Calculated properties

compound & system & method & remark & result \\
\hline
*BHF₂ → *BHF + *F over Mo(111) & - & harmonic transition-state theory on r2SCAN+rVV10//rev-vdW-DF2 & the same calculation in rev-vdW-DF2 missed its lab check on barriers & log10 of the forward rate constant in s⁻¹ at 200 °C 10.4; log10 of the forward rate constant in s⁻¹ at 300 °C 10.8; log10 of the forward rate constant in s⁻¹ at 400 °C 11.1; log10(k_rev/s⁻¹) at 300 °C, per site at unit coverages 7.1; log10 γ at 300 °C, γ = reaction probability per gas-surface collision 0.0 \\
RuO₂* → RuO* + O* on Ru(0001) precovered with 5.9 N/nm² & 1.02 nm² cell & harmonic transition-state theory on RPBE//rev-vdW-DF2 & - & log10 of the forward rate constant in s⁻¹ at 200 °C 7.5; log10 of the forward rate constant in s⁻¹ at 300 °C 8.4; log10 of the forward rate constant in s⁻¹ at 400 °C 9.0; log10(k_rev/s⁻¹) at 300 °C, per site at unit coverages 5.7 \\
CC(CF₃)O(ads) → CF₃CO(ads) + C(ads) on Ir(211) & - & harmonic transition-state theory on rev-vdW-DF2 & this method missed its lab check on barriers & log10 of the forward rate constant in s⁻¹ at 200 °C 3.0; log10 of the forward rate constant in s⁻¹ at 300 °C 4.8; log10 of the forward rate constant in s⁻¹ at 400 °C 6.0; log10(k_rev/s⁻¹) at 300 °C, per site at unit coverages 2.2 \\